Simulation summary

Q: What does HSE give for a neutral vacant Se site in AgAlAs₂Ca₃Se₂ [Cc] (Se-rich)?
A: The formation energy is 3.03 eV.

Q: What does r²SCAN give for a neutral vacant Fe site in Al₂Fe₄TiW [P4/mmm] (Fe-rich)?
A: The formation energy is 1.72 eV.

Task: estimate the r2SCAN+rVV10 result for a neutral vacant Se site in CaCdSe₂ [R3̄m] (Se-rich).
Answer: formation energy 3.52 eV

Q: What does r²SCAN give for a neutral Be vacancy in BaBe3O4 [P-62c] (Be-rich)?
A: The formation energy is 8.34 eV.

Task: estimate the r²SCAN result for a neutral vacant O site in O₉Ta₂Th₂ [C222₁] (O-rich).
Answer: formation energy 6.22 eV

Q: What does r2SCAN+rVV10 give for a neutral vacant Zn site in zinc polonide [F4̄3m] (Zn-rich)?
A: The formation energy is 1.43 eV.

Task: estimate the r²SCAN result for a neutral vacant O site in BiKNa₁₁Nb₃O₁₆ [P1] (O-rich).
Answer: formation energy 2.10 eV

Q: What does r2SCAN+U give for a neutral vacant O site in La₂NiO₆Zn [P2₁/c] (O-rich)?
A: The formation energy is 2.10 eV.